Crystal, Space group, System, Method, Electron affinity [eV]
KN3 (potassium azide), #166, "(11-20) facet, 4.1-Å-thick slab", optB88-vdW, 0.59
TcP3, #62, "(010) facet, 4.6-Å-thick slab", r2SCAN meta-GGA, 4.31
CaCl2 (calcium chloride), #136, "(101) facet, 6.9-Å-thick slab", r2SCAN+D3(BJ), 1.85
HNiOCl, #160, "(010) facet, 8.1-Å-thick slab", r2SCAN meta-GGA, 4.88